DFT results

Within GGA-PBEsol, TiSi2O6 (space group No. 21) (under biaxial strain of +1.5% in the (001) plane, other dimensions fixed) is found to have a calculated min. direct gap of 4.109 eV.